RPA+ on HSE06's orbitals run on AlAs (aluminum arsenide), He diffusing interstitially, zinc-blende, neutral charge state finished: three-dimensional diffusion barrier = 0.74 eV
HSE06 hybrid DFT run on SiC (silicon carbide), diffusion of the N_C-V_C complex, 4H, 2+ charge state, unpaired electrons: 1 (remark: this method missed its lab check) finished: ΔE_m for migration in the (0 0 1) plane = 4.36 eV
HSE06 hybrid DFT run on SnO2 (tin dioxide), diffusion of the Al_Sn-V_Sn complex, rutile, 5- charge state (remark: The guest and the vacancy have formal charges of one sign, so they may repel, and be kept together only by the definition; this method missed its lab check) finished: three-dimensional diffusion barrier = 1.90 eV
r2SCAN meta-GGA run on HfO2, Sn migration by the interstitial mechanism, monoclinic, charge +4 (remark: this method missed its lab check) finished: ΔE_m for migration in the (-1 0 2) plane = 2.44 eV
CCSD(T) embedded in RPA+ run on GeO2 (germanium dioxide), Li diffusing interstitially, α-quartz, 1+ charge state (remark: this method missed its lab check) finished: migration energy along the [0 0 1] direction = 0.19 eV
CCSD(T) embedded in RPA+ run on Si (silicon), Au diffusing interstitially, diamond-cubic, 1+ charge state finished: three-dimensional diffusion barrier = 0.08 eV
CCSD(T) embedded in RPA+ run on AlN (aluminum nitride), H diffusing interstitially, wurtzite, 1+ charge state (remark: this method missed its lab check) finished: ΔE_m for migration in the (0 0 1) plane = 0.90 eV
r2SCAN meta-GGA run on monoclinic Al2O3 (alumina) in C2/m, no. 12, Pd diffusing interstitially, θ-phase, 2+ charge state finished: migration energy along [0 1 0] = 1.05 eV, upper bound on the migration barrier in the (2 0 -1) plane = 2.37 eV, E_m (3D, upper bound) = 2.56 eV